First-principles data

amorphous Ga-Zn oxide (Ga:Zn = 1:1), O atom (bonded to 1 Ga and 2 Zn; 3.02 Å from the defect) at interstitial H (charge +1; as a hydroxyl; nearest metals Zn at 2.2 Å, Ga at 2.3 Å, Zn at 2.4 Å, Zn at 2.6 Å and Ga at 2.6 Å)
functional: LAK on r2SCAN geometries
remark: such values missed their lab check; a learned potential made the glass
quadrupole coupling C_Q of ¹⁷O: 4.66 MHz

baddeleyite (zirconium dioxide), Se_O, charge -1, spin 1/2, on the O site with 3 Zr at a mean 2.09 Å, about C1 symmetry, nucleus: Zr with 7 O at 2.04 to 2.34 Å and 1 Se at 3.42 Å, 4.03 Å from the atom with the most spin
functional: DD-PBE0 on HSE06 geometries
remark: hardly checked against measurements for such a metal; much of the isotropic part may be the PAW potential's error; the isotropic part is numerically unsure by about 3 MHz; the orbital term is left out, and may be large; the isotropic part lacks core polarization
isotropic ⁹¹Zr hyperfine coupling a: 3.51 MHz

Al3Hf [I4/mmm], free-standing 2.96 nm thick (101) film, D022 structure, 33 atomic layers, both faces Al-terminated and cut 0.90 Å above the next Al layer
functional: RPBE on rescaled r2SCAN geometries
remark: not checked against measurements; partly reconstructed from the ideal cut
excess energy over the bulk crystal (0 K, surplus atoms referred to Al metal): 0.096 eV/atom
excess energy per nominal surface area (0 K, surplus atoms referred to Al metal): 1.31 J/m²

diamond (carbon), Hg_C, charge +1, spin 3/2, about Td symmetry, nucleus: C with 4 C at 1.49 to 1.56 Å, 1.49 Å from the atom with the most spin, mean of 12 alike
functional: PBEsol on HSE06 geometries
isotropic ¹³C hyperfine coupling a: -3.42 MHz
axial ¹³C hyperfine coupling b (A∥ = a + 2b): 0.80 MHz
net spin on the atom (in its Voronoi cell): 0.019 electrons

short-circuited Ru(0001)/Pca2_1-HfO2(111)/Ru(0001) heterostructure, 6 cation planes thick, hcp Ru strained to fit the film, abrupt single-domain model, polarization counted from cubic fluorite, with 1/2 O added for each outermost cation at its top interface, polarized toward the top interface, at the interface that the polarization points toward
functional: r2SCAN+rVV10
remark: not checked against measurements
distance from the film's outermost cations to the electrode's first plane: 3.07 Å
buckling of the electrode's first plane: 0.16 Å
Bader charge of the nearer half of the electrode: 3.04 e/nm²
mean Bader charge of the film's outermost O: -1.22 e
greatest height of the film's O beyond its outermost cations: 1.54 Å

hydroxylated bixbyite In2O3(111) surface with 3.4 bridging OH groups per nm², surface In atom (bonded to 5 O, and to Br of the adsorbate; 1.6 Å below the adsorbate-free surface's top heavy atom) beside reacted HBr (split into Br (on In) and H (on O)), coverage 0.56 per nm²
functional: r2SCAN on r2SCAN+rVV10 geometries
remark: other products may be lower
Bader charge of In (ground state): 1.86 e
Bader charge of In (with the core hole, counting its charge): 2.25 e

2H-WSe2 [P63/mmc], vacancy of Se next to interstitial H, 2H polytype, at the measured lattice, charge 0, Cs symmetry, local vibrational mode: the 2nd highest of 3, an asymmetric W-H-W stretch
functional: DFT-r2SCAN
isotope shift of the harmonic wavenumber (D in place of the defect's H): -339.7 cm-1
harmonic H/D wavenumber ratio (D in place of the defect's H): 1.410

amorphous indium zinc oxide with an atomic In:Zn ratio of 1:3, Zn atom (bonded to 4 O; 3.37 Å from the defect) at an O vacancy with one H 4.1 Å away (charge -1; as H on metal; the missing O was bonded to 1 In and 3 Zn; the metals nearest to the vacant site are In at 1.4 Å, Zn at 1.8 Å, Zn at 2.1 Å, Zn at 2.7 Å and Zn at 3.3 Å)
functional: DFT-r2SCAN
remark: such values missed their lab check; a learned potential made the glass; it may ionize in a larger cell; metals trap two of the electrons, and in HSE06 such forms are almost never as stable as charge +1
quadrupole coupling C_Q of ⁶⁷Zn: 18.9 MHz
field-gradient asymmetry η: 0.68

gas-phase dissociation MnEt(CO)5 → Mn(CO)5 + C2H5
functional: B2GP-PLYP-D3(BJ)//ωB97X-D3(BJ)
remark: not checked against measurements
bond dissociation energy at 0 K: 1.53 eV

H-covered Ge(001)-2×1, reaction Si3H8(g) + H* → Si2H5* + SiH4(g) (exchange with a surface group; the molecule's Si atom gives one of its own H atoms to the leaving group, and takes the surface's) at a surface Ge atom, 2.56 nm² cell
functional: ωB97M-V//r2SCAN+rVV10 with a CCSD(T) cluster correction
remark: not checked against measurements
activation barrier (from the adsorbed state): 2.03 eV
transition-state energy (relative to the separated reactants): 1.42 eV
reverse barrier (from the adsorbed products): 2.30 eV
overall barrier (largest rise from any state to a later one, desorption included): 2.03 eV

AlSb (F-43m) with Sn on 3.12% of the Al sites (5.4×10²⁰ cm⁻³), periodic array of neutral dopants, at the undoped r2SCAN+rVV10 lattice, site symmetry -43m
functional: DFT-r2SCAN
remark: not checked against measurements
mean nearest-neighbor distance of Sn: 2.855 Å
displacement of Sn from the lattice site: 0.00 Å
mean nearest-neighbor distance of the replaced atom in the undoped host: 2.667 Å

wurtzite gallium(III) nitride, B_Ga–Ca_Ga complex, charge 0, spin 1/2, about Cs symmetry, nucleus: N with 4 Ga at 1.94 to 1.95 Å, 2.99 Å from the atom with the most spin, mean of 2 alike
functional: PBEsol on HSE06 geometries
remark: the sign means little, as η is near 1
quadrupole coupling eQVzz/h of ¹⁴N: -0.12 MHz

cubic scandia, Mg_Sc–H_i complex, charge 0, C1 symmetry, local vibrational mode: the 3rd highest of 3, a bend or wag of H across its bond to O
functional: PBEsol at r2SCAN's lattice
harmonic wavenumber: 964 cm-1

bare Cu2O(111), reaction CuCl(TMEDA)* + H* (on O) → Cu vacancy holding 1 H + CuCl(TMEDA)(g) (TMEDA = tetramethylethylenediamine) at a top Cu atom (originally bonded to 1 O), 1.24 nm² cell
functional: r2SCAN+rVV10
remark: not checked against measurements; another spin state is close in energy; its electronic state is in doubt
desorption energy of the etch product: 3.26 eV

a free-standing (010) film of 6 cation layers cut from polar orthorhombic (Pca21) HfO2, polar axis c, 2×1 cell, bare, doped with 2 La for Hf and 1 O vacancy per 53 Å² cell, dopants in the middle layers
functional: one-shot HSE06 on r2SCAN+rVV10 orbitals and geometries
remark: not checked against measurements; includes the doped film's leaving its phase; the k-mesh can miss a band edge
ionisation energy (face with the higher vacuum level before doping): 7.24 eV
ionisation energy (face with the lower vacuum level before doping): 8.94 eV
electron affinity (face with the higher vacuum level before doping): 3.22 eV
electron affinity (face with the lower vacuum level before doping): 4.92 eV
theoretical band gap (counting any surface states): 4.02 eV

SiC [P63mc], Ta on Si's site at the C core of the Frank partial of vacancy type, 4H polytype, Burgers vector 1/4[0001], line along ⟨11-20⟩, fault plane (0001), lowest core structure found, one defect per 12.3 Å of line
functional: HSE06 on r2SCAN geometries
remark: the same calculation in r2SCAN missed its lab check in Si
binding energy to the dislocation (positive if they attract, charge +1): 1.96 eV
binding energy to the dislocation (positive if they attract, charge 0): 2.62 eV

CCO(ads) → C2(ads) + O(ads) on Al/Cu-terminated η2-CuAl(001) in the b < c < a axis setting
functional: rev-vdW-DF2
remark: this method missed its lab check; the surface itself rearranges
activation barrier from the adsorbed reactant: 0.79 eV

added Hf atom in a-MoN, relaxed from the largest voids, mean over sites
functional: PBEsol on r2SCAN geometries
remark: not checked against measurements; a learned potential made the glass
solution energy (against bulk Hf): -2.32 eV

O_i near the a-HfO2/a-Al2O3 interface, 1.7 Å into the amorphous Al2O3 from interface 1, bonded to 2 Al + 1 Hf at charge +2, bonded to 3 Al at charge -2
functional: DFT-r2SCAN
remark: one site in one model; a metastable level in HSE06; its depth differs with its charge; the same calculation in HSE06 missed its lab check
transition level above valence band of amorphous HfO2 (0/-1): 1.40 eV

the first transition state in the aqueous cleavage of the Si-C bond of Si(OH)3-CH3 (a cluster model of a low-k organosilicate) by OH⁻, 2 further explicit waters, etchant at 1 mol/L, associative path; at this point: Si-O forms
functional: B3LYP-D4/C-PCM
Si-C distance (bond to the leaving group): 1.865 Å
magnitude of the imaginary frequency: 186 cm-1
Si-O distance (forming bond): 2.323 Å
angle between the forming bond and the bond to the leaving group: 84 degrees

the gas-phase abstraction Ni(EtCp)2 + F → Ni(cyclo[C(CHCH3)CHCHCHCH])(EtCp) + HF
functional: transition-state theory with Eckart tunneling on PW6B95-D3(BJ)//ωB97X-D3(BJ)
remark: not checked against measurements; in ωB97M-V at 300 °C it's limited by collisions, so only an upper bound; overstated, as the saddle lies below the reactants
log10 of the rate constant in cm³ molecule⁻¹ s⁻¹ (100 °C, high-pressure limit): -9.3
log10 of the rate constant in cm³ molecule⁻¹ s⁻¹ (200 °C, high-pressure limit): -9.2
log10 of the rate constant in cm³ molecule⁻¹ s⁻¹ (300 °C, high-pressure limit): -9.2
log10 of the rate constant in cm³ molecule⁻¹ s⁻¹ (400 °C, high-pressure limit): -9.2

substitutional W on an Hf site near the amorphous HfO2/amorphous SiO2 interface, 0.3 Å into the amorphous HfO2 from interface 2, at a site bonded to 7 O, Fermi level at the VBM of amorphous HfO2, against bcc W and hcp Hf
functional: DFT-HSE06
remark: one site in one model; includes a wider rearrangement of the stack; not converged with the cell's size; a hybrid's energy for a metal is a doubtful reference; not checked against measurements
formation energy (charge -2): 14.51 eV
formation energy (charge -3): 18.87 eV
formation energy (charge -4): 24.37 eV

monoclinic hafnia, Si_Hf–V_O complex, on the O site with 3 Hf neighbours at a mean 2.08 Å, net spin 0 μB at charge -2 and 1 μB at charge -3, in a metastable form at charge -2
functional: HISS
remark: it has rearranged away from the named sites; one charge is never the lowest (negative U); such values missed their lab check
relaxation energy (charge -2, from the geometry of charge -3): 1.26 eV
Huang Rhys factor (charge -2, from the geometry of charge -3): 29
effective phonon energy (charge -2, along the -2/-3 configuration coordinate): 39 meV
effective phonon energy (charge -3, along the -2/-3 configuration coordinate): 33 meV

gaseous In(NH3), name: ammineindium
functional: G0W0@ωB97X-D3(BJ)//ωB97X-D3(BJ)
remark: not checked against measurements
binding energy of occupied level 1 (counted from the highest, with levels of like energy grouped): 4.7 eV
binding energy of occupied level 2 (counted from the highest, with levels of like energy grouped): 9.1 eV
binding energy of occupied level 3 (counted from the highest, with levels of like energy grouped): 9.7 eV
binding energy of occupied level 4 (counted from the highest, with levels of like energy grouped): 12.8 eV
binding energy of occupied level 5 (counted from the highest, with levels of like energy grouped): 17.6 eV
binding energy of occupied level 6 (counted from the highest, with levels of like energy grouped): 23.2 eV

Mg-doped Σ5 (310)[001] symmetric tilt grain boundary in bcc W, 1.26 solute atoms per nm²
functional: DFT-PBEsol
remark: the same calculation in r2SCAN missed its lab check
segregation energy from its most stable site in bulk W (negative if bound) (most stable site): -0.23 eV

beta-gallium(III) oxide, Ca_Ga–Cl_O complex, charge +2, spin 1, on the Ga site with 4 O at a mean 1.84 Å and the O site with 3 Ga at a mean 1.91 Å, about C1 symmetry, nucleus: Ca with 6 O at 2.11 to 2.58 Å and 1 Cl at 2.60 Å, part of the defect, 2.18 Å from the atom with the most spin
functional: PBEsol on HSE06 geometries
quadrupole coupling eQVzz/h of ⁴³Ca: -3.87 MHz
net spin on the atom (in its Voronoi cell): 0.014 electrons

gas-phase dissociative ionization e⁻ + NbO(OH)(OiPr)2 → NbO(OiPr)2 + OH⁺ + 2 e⁻
functional: B2GP-PLYP-D3(BJ)//ωB97X-D3(BJ)
remark: not checked against measurements
thermochemical threshold energy at 0 K: 18.09 eV

the reaction cod* → cyclo[CH2CH2CHCHCH2CHCHCH]* + H* on Pt(111), cod: 1,5-cyclooctadiene
functional: rev-vdW-DF2
C-H distance in the transition state (breaking bond): 1.53 Å
magnitude of the transition state's imaginary frequency (rigid slab): 484 cm-1
net Bader charge on the adsorbate in the transition state: 0.28 e
zero-point correction to the forward barrier: -0.17 eV

a-InGaZnO (In:Ga:Zn = 2:1:3), 11 non-hydroxyl O atoms (those within 4 Å of the defect) at interstitial H (charge +1; as a hydroxyl; nearest metals In at 2.7 Å, In at 2.8 Å, Zn at 2.8 Å, Zn at 2.8 Å and Ga at 3.1 Å)
functional: DFT-r2SCAN
remark: not checked against measurements; a learned potential made the glass; includes a lasting rearrangement of the glass; without the cell's charged background, about 0.2 eV higher per unit of positive charge
mean initial-state O 1s binding-energy shift (relative to the same atoms without the defect): 0.05 eV

one H atom on free-standing graphene with a six-atom hole (one ring) whose 6 rim atoms each carry one H
functional: RPBE-D3(0) on r2SCAN+rVV10 geometries
remark: r2SCAN+rVV10 missed the one such barrier measured; changing places with one of the sheet's atoms may be far easier; changing places with one of the sheet's atoms is probably far easier; partly strain, at r2SCAN+rVV10's lattice constant
barrier to pass through the sheet from where it lands: 2.11 eV
energy relative to the free atom (at the transition state for passing through): 0.19 eV
energy relative to ½ H2 (at the transition state for passing through): 2.47 eV
energy relative to an adatom on the pristine sheet (at the transition state for passing through): 1.02 eV

monolayer MoTe2 with an adsorbed Co_5 cluster, lowest flat-lying form
functional: r2SCAN+rVV10
remark: the flat form isn't level
shortest Co-Co distance within the cluster: 2.19 Å
shortest distance to a surface Te atom: 2.36 Å
net Bader charge on the cluster: 0.19 e
net Hirshfeld spin moment on the cluster: 7.3 μB
adhesion energy against the free cluster frozen in this shape (positive if bound): 4.24 eV

Mg/W co-substituted wurtzite GaN with cation-site fractions of 6.25% Mg and 2.08% W, stress-free, one quasi-random Ga44Mg3WN48 cell, lowest unconstrained path found for polarization reversal in 48 formula units
functional: DFT (LDA)
remark: not checked against measurements
switching barrier: 107.4 meV per formula unit